## HgGaO2 (space group P63/mmc)
PET-MAD-S 1.6 (machine-learned potential) results
bulk modulus K: 132 GPa